DFT results

Formula; Space group; System; Theory; Calculated widest gap near the Fermi level [eV]; Calculated gap between filled and empty levels [eV]
Y2Sc3AlN6; Pm; neutral Y-on-Sc antisite (site 1 of 3), 24-atom cell; r2SCAN; 0.525; 0.525
monoclinic RbNbS3; Cm; As substituting for S (As_S) (site 3 of 4), sublattice concentration 1/18; PBEsol; 0.550; 0.390